Simulation summary

ZrCr2AlC2 (P63/mmc) by DFT (PBEsol) => lowest zone-centre optic mode frequency (negative when imaginary) 61.49 cm^-1
PbHgSe₂ (Pmc2₁) by MACE-MPA-0 (machine-learned potential) => lowest zone-centre optic mode frequency (negative when imaginary) 14.50 cm^-1
V5Ir4Pd (P4/mmm) by PET-MAD-S 1.6 (machine-learned potential) => lowest zone-centre optic mode frequency (negative when imaginary) 47.01 cm^-1
Fe₃InCd₂ (P4/mmm) by r2SCAN meta-GGA => lowest zone-centre optic mode frequency (negative when imaginary) 41.63 cm^-1
ordered MnTe₀.₃₇₅Se₀.₆₂₅ (Cm) by rVV10 (remark: not the ground state) => lowest zone-centre optic mode frequency (negative when imaginary) 41.26 cm^-1
Ag₂Zn₃Al₃ (R32) by PET-OMat-S (machine-learned potential) => lowest zone-centre optic mode frequency (negative when imaginary) 61.05 cm^-1
AgCu2In4 (R-3m) by PET-OMat-S (machine-learned potential) => lowest zone-centre optic mode frequency (negative when imaginary) 52.76 cm^-1
cubic TiH₂, +1% strain applied along the [110] axis by DFT-LDA => lowest zone-centre optic mode frequency (negative when imaginary) 1148 cm^-1
CdPbO₃ (R3̄) by SevenNet-0 (machine-learned potential) => lowest zone-centre optic mode frequency (negative when imaginary) 79.46 cm^-1
Na₂ThAs₂ (P3̄m1) by DFT (PBEsol) => lowest zone-centre optic mode frequency (negative when imaginary) 108.8 cm^-1, average high-frequency dielectric constant 10.54, directionally averaged long-wavelength refractive index 3.246
NaBrI6 (R-3m) by PET-OMat-S (machine-learned potential) => lowest zone-centre optic mode frequency (negative when imaginary) -53.97 cm^-1
RbMg4Bi3 (P4/mmm) by SevenNet-l3i5 (machine-learned potential) => lowest zone-centre optic mode frequency (negative when imaginary) 25.00 cm^-1